First-principles data

We ran WC on Ca2ZrO4 (Pbam) and found that its mean electron mass is 0.91 m_e.
We ran N12 on Cs2PbCl6 (P-3m1) and found that its mean electron mass is 0.87 m_e.
When GaAlIn3BP6 (Cm) is calculated with AK13, the mean electron mass is 0.49 m_e.
We ran DFT (PBEsol) on Li4Tl2ICl5 (I-42m) and found that its mean electron mass is 0.53 m_e.
When In4Ga4Al4P11N (Fmm2) is calculated with DFT (r2SCAN), the mean electron mass is 0.31 m_e.
We ran vdW-DF2 on Si3Ge2Sn (Cm) and found that its mean electron mass is 0.17 m_e.
We ran HISS on HfTi2SiC4 (P3m1) and found that its mean electron mass is 0.67 m_e.
We ran DFT (PBEsol) on Cs2PbGeSb2 (Cm) (remark: doubtful) and found that its mean electron mass is 0.34 m_e.
When CsCrTe2 (R-3m) is calculated with DFT (r2SCAN), the mean electron mass is 0.32 m_e.
When a free-standing 2D crystal of SbBO3 (P-1) (1 monolayer) is calculated with DFT-LDA, the mean electron mass is 1.19 m_e.
When HfS2Cl2 (C2/m) is calculated with DFT-LDA (remark: doubtful), the mean electron mass is 1.18 m_e.
We ran DFT (r2SCAN) on strontium scandate (Cmcm) and found that its mean electron mass is 0.77 m_e.
We ran DFT (r2SCAN) on K2CdSnS4 (I-42m) and found that its mean electron mass is 0.34 m_e.
When KCuTe (P-6m2) is calculated with DFT-LDA, the mean electron mass is 0.09 m_e.
When CsTlO2 (R-3m) is calculated with DFT (r2SCAN), the mean electron mass is 0.32 m_e.
When Ba3RaTe4 (Pm-3m) is calculated with HSEsol+SOC, the mean electron mass is 0.36 m_e.